formula, case, functional, remark, log10 of the uptake rate ratio of W(110) to SiO2 at 150 °C, log10 of the uptake rate ratio of W(110) to SiO2 at 250 °C, log10 of the uptake rate ratio of W(110) to SiO2 at 350 °C
bare W(110) as against amorphous SiO2 with 4.1 × 10¹⁴ OH/cm², "initial uptake of isopropoxodimethylaluminium with no inhibitor, under 10 Pa of precursor", transition-state theory on optB88-vdW//r2SCAN+rVV10 (no better than guessing on published processes), "r2SCAN+rVV10 missed its lab check on sticking probabilities; first steps on ideal surfaces, not a film's selectivity; one patch of a glass that a learned potential made; the reference surface relaxed to a lower form; the slab has a lower form; this approach missed its lab check on selectivity; uptake on SiO2 may be too high; uptake on W(110) may be too high", 0.0, 0.0, 0.0